Calculated properties

We ran r2SCAN+rVV10 on the reaction W(CO)5* → W(CO)4* + CO* (further dissociation; following W(CO)6 → W(CO)5* + CO*; the grafted W is bonded to three Co of the surface) on uncovered Co(0001) surface (periodic surface cell, 0.84 nm²) (remark: the saddle may be that of another motion) and found that its TS bond length of the W–C bond that is cleaved is 2.92 angstrom and its lower bound on the TS imaginary frequency is 29 cm⁻¹.